Fe3Pd13 (Amm2, orthorhombic)
functional: r²SCAN
ΔV/V0 on N insertion: 6.4 %
mean nitrogen binding energy at interstitial sites: -1.26 eV
incorporated N content x (atoms/f.u.): 2
decomposition energy after filling with nitrogen (negative if stable): 157 meV/atom
unsigned volume change on nitrogen uptake, per atom taken up: 7.41 Å3

FePd5 (Cmmm, orthorhombic)
functional: r²SCAN
ΔV/V0 on N insertion: 41.6 %
mean nitrogen binding energy at interstitial sites: -1.23 eV
incorporated N content x (atoms/f.u.): 4
decomposition energy after filling with nitrogen (negative if stable): 498 meV/atom
unsigned volume change on nitrogen uptake, per atom taken up: 9.09 Å3